Calculated properties

At the optB88-vdW level, a K substitutional on Cs in CsZn4P3 (space group P4/mmm) (1 in every 4 substituted) (remark: doubtful: it includes the strain energy of another functional's geometry) shows a ΔE_sub of 0.28 eV.
According to r²SCAN, the (110) face of CuBi3O6 (space group P2/m) (film thickness 6.3 Å) has a valence band maximum below the vacuum level of 5.33 eV.
At the r2SCAN+SOC level, the (0001) face of Rh3In4 (space group R-3m) (film thickness 7.2 Å) shows a work function Φ of 4.23 eV.
At the HSE06 level, titanite-type CaGe2O5 (space group C2/c) shows an a of 6.584 Å, a unit-cell edge length b of 8.779 Å and a unit cell dimension c of 6.908 Å.
At the GGA-PBEsol level, scandium orthoniobate (ScNbO4) (space group Cmmm) shows a highest zone-center phonon frequency of the computed cell of 794.9 1/cm.
According to r2SCAN+rVV10, a neutral Hf antisite on the Ni site (site 3 of 3) in YHf2Ni9 (space group C2/m) (vs. pure elements, 36 atoms/cell) (remark: doubtful: it includes the strain energy of another functional's geometry) has a defect formation enthalpy ΔHf of 0.82 eV.
At the GGA-PBEsol level, a neutral Pt vacancy defect (11-fold site) in Pt5PbSi (space group P4/mmm) (vs. pure elements, 28 atoms/cell) shows a defect formation enthalpy ΔHf of 1.20 eV.
At the GW (G0W0@r2SCAN) level, Be2La2O5 (space group C2/c) shows a computed largest Eg near the Fermi energy of 6.731 eV and a computed E_gap (HOMO-LUMO) of 6.731 eV.
According to SOGGA, a (11-20)-cut slab of Ti2SnN (thickness t ≈ 8 Å (ordered-cell indices)) has a work function Φ of 3.59 eV.
At the PET-OMat-S (machine-learned potential) level, a Cu substitutional on Fe in Fe2AlSi (space group P4/mmm) (1 in every 16 substituted) shows a ΔE_sub of 0.66 eV.
According to HSE06, the (100) face of Pt8Ni (space group I4/mmm) (film thickness 8.2 Å) (remark: doubtful) has a work function Φ of 4.91 eV.
According to GGA-PBEsol, FeCo3PtNi3 (space group R-3m) has an a of 5.023 Å and a unit cell dimension c of 12.30 Å.
According to r²SCAN, the (010) face of GaAlNSb (space group Cc) (film thickness 7.5 Å) has a valence band maximum below the vacuum level of 4.56 eV.
At the PET-OMAD-S (machine-learned potential) level, a neutral B interstitial in Mg5Pd4In4 (space group P-1) (26-atom cell, from the pure elements) (remark: doubtful: it relaxed to a cell whose proportions differ from the given one's by over 8%) shows a defect formation enthalpy ΔHf of 2.06 eV.
At the LDA level, a 2D sheet of CdCl2-type nickel(IV) oxide (3 ML) shows an electron effective mass m* of 0.85 mₑ.
At the GGA-PBEsol level, a Cd substitutional on Ga in Mg2Rh5GaB2 (space group P4/mbm) (1 in every 4 substituted) shows a DOS within ~0.4 eV of EF of 0.309 states/eV per atom.
According to GGA-PBEsol, a (001)-cut slab of Cr2TeO6 (ca. 9 Å thick) has a magnetization M of 0.44 μB per atom.
According to SOGGA, Cu2HfS3 (space group C2/m) (remark: doubtful: it includes the strain energy of another functional's geometry) has a ΔHf of -0.89 eV per atom.
At the HISS+SOC level, MgCdSeTe (space group R3m) shows a computed lowest direct band-gap energy E_dir of 1.829 eV and a harmonic mean of the directional hole effective masses of 0.284 mₑ.
At the r²SCAN level, a neutral Pt antisite on the Ga site (10-fold site) in BaPt2CuGa4 (space group R-3m) (simulation box of 32 atoms) shows an avg. 1NN radial relaxation around the defect (+ outward, − inward) of 0.013 Å and a maximum host-atom displacement of 0.395 Å.
According to GGA-PBEsol, a neutral La vacancy defect in La2IrNi4Sb3 (space group P-4m2) (vs. pure elements, 30 atoms/cell) has a defect formation enthalpy ΔHf of 4.29 eV.
At the LDA level, a neutral Cd vacancy (4-fold site) in Cd2Sn3ZnO6 (space group Cm) (24-atom cell) (remark: doubtful) shows a computed largest Eg near the Fermi energy of 0.467 eV.
According to HSE06, a neutral Zr interstitial in ZrPd5As (space group P4/mmm) (simulation box of 28 atoms) has a DOS within ~0.4 eV of EF of 0.312 states/eV per atom.
According to HSE06, a Cd substitutional on Hg in HgCrF6 (space group R-3) (1 in every 4 substituted) has a computed E_gap (HOMO-LUMO) of 2.824 eV, a net spin magnetic moment per cell of 8 μB and a maximum local spin moment of 1.937 μB.